DFT results

InAlP2 (space group P-4m2), interstitial K
functional: r2SCAN meta-GGA
distance from the K atom to its nearest neighbour, Al (charge +1): 2.72 Å